Computed values

Ni5Ir [P-62m] (biaxially strained by -0.75% in the (0001) plane) was studied in LDA, where its strain energy per atom equals 1.788 meV/atom and its ⟨σ∥⟩ (tension positive) equals -3.849 GPa.
Within CHGNet 0.3.0 (machine-learned potential), InNi2Pd [P4/mmm] (biaxially strained by +1% in the (001) plane) is found to have a strain energy per atom of 0.922 meV/atom and a ⟨σ∥⟩ (tension positive) of 0.874 GPa.
Within PET-OMat-S (machine-learned potential), TiRb2BrCl5 [I4mm] ([110] axis strained uniaxially by +1.5%) is found to have a strain energy per atom of 0.208 meV/atom and a uniaxial stress σ (positive in tension) of 0.145 GPa.
Ag2Te2Se [C2/m] (biaxially strained by -1.5% in the (001) plane) was studied in PBEsol (remark: doubtful), where its strain energy per atom equals 1.427 meV/atom.
Mg3IrO6 [R-3] (-2% biaxial strain in the (0001) plane) was studied in MACE-MPA-0 (machine-learned potential), where its strain energy per atom equals 5.644 meV/atom and its ⟨σ∥⟩ (tension positive) equals -4.075 GPa.
Fe2Ni3Cu [P4/mmm] (-1.5% biaxial strain in the (110) plane) was studied in SevenNet-0 (machine-learned potential), where its strain energy per atom equals 1.846 meV/atom and its ⟨σ∥⟩ (tension positive) equals -1.670 GPa.
Within GFN1-xTB (tight binding), Al3InBAs5 [R3m] (applied [11-20]–[1-100] shear of +0.75%) is found to have a strain energy per atom of 0.056 meV/atom and a shearing stress of 0.144 GPa.
Within r²SCAN, MgBaF4 [Cmcm] (+3% uniaxial deformation along [010], cell otherwise fixed) is found to have a strain energy per atom of 2.236 meV/atom and a uniaxial stress σ (positive in tension) of 2.307 GPa.